Nb2Co3Cu (space group Ama2), (010) surface, 8.2 Å film
functional: HSE06
magnetic moment: 0.99 μB per atom

tetragonal Zr2FeRuCo8 (space group P-4m2)
functional: r2SCAN
magnetic moment: 1.37 μB per atom

GdY3C8 (space group Immm)
functional: PBEsol
magnetic moment: 0.57 μB per atom

Cu2Ge3O8 (space group C2/m)
functional: PBEsol+U
remark: not the ground state
magnetic moment: 0.15 μB per atom

trigonal LiRaFeF6(11-20) (space group P312), 5.3 Å thin film
functional: r²SCAN+rVV10
magnetic moment: 0.56 μB per atom

cubic VMn2As(110) (space group Fm-3m), 16.0 Å thin film
functional: PBEsol
remark: doubtful
magnetic moment: 0.14 μB per atom

tetragonal IrCo(001) (space group I4_1/amd), 5.6 Å thin film
functional: HSE06
magnetic moment: 1.45 μB per atom

rhombohedral AuCoO2(11-20) (space group R-3m), 10.0 Å thin film
functional: HSE06
magnetic moment: 0.29 μB per atom

monoclinic NiCu (space group C2/m)
functional: vdW-DF-cx
magnetic moment: 0.12 μB per atom

IrNiO4, (010) film, film thickness ca. 12 Å, Miller indices {110} in the underlying tetragonal lattice, C substitution at the outermost O positions
functional: r2SCAN
remark: doubtful: the cell isn't fully relaxed
magnetic moment: 0.31 μB per atom

orthorhombic ThCrS3(100) (space group Pnma), 14.2 Å thin film
functional: PBEsol
remark: not the ground state
magnetic moment: 0.60 μB per atom

cubic ZrTaCo4 (space group F-43m)
functional: HSE06
magnetic moment: 0.62 μB per atom

Ba3IrO6, (010) film, about 12 Å thick (on the ordered crystal's own axes), with S for the outermost O
functional: r2SCAN
magnetic moment: 0.20 μB per atom

tetragonal FeCo2Al3(110) (space group P4/mmm), 4.0 Å thin film
functional: GAM
magnetic moment: 0.65 μB per atom

tetragonal Mn2AlSi(110) (space group P4/mmm), 6.1 Å thin film
functional: r2SCAN
magnetic moment: 1.54 μB per atom

tetragonal NpAu2Si2(100) (space group I4/mmm), 4.2 Å thin film
functional: PBEsol
magnetic moment: 0.81 μB per atom

AcCuF6 (space group R-3m), (11-20) surface, 7.1 Å film
functional: r2SCAN
magnetic moment: 0.25 μB per atom

orthorhombic ZnVO3 (space group Pnma)
functional: PBEsol
magnetic moment: 0.20 μB per atom

orthorhombic Mn4Pt2CuAg (space group C222)
functional: HISS
remark: not the ground state
magnetic moment: 2.31 μB per atom

cubic Be3Mn4Si3O12Se (space group P-43n)
functional: LAK
remark: not the ground state
magnetic moment: 0.87 μB per atom

γ-MnO2 (space group C2/m)
functional: HSE06
remark: not the ground state
magnetic moment: 1.00 μB per atom

D019 Co3Pt(0001) (space group P6_3/mmc), 4.1 Å thin film
functional: r2SCAN
magnetic moment: 1.66 μB per atom

orthorhombic WVO4 (space group Pmn2_1)
functional: PBEsol
magnetic moment: 0.25 μB per atom

monoclinic NaOsOCl4 (space group C2/m), sheet, 2-layer stack
functional: rev-vdW-DF2
remark: doubtful
magnetic moment: 0.04 μB per atom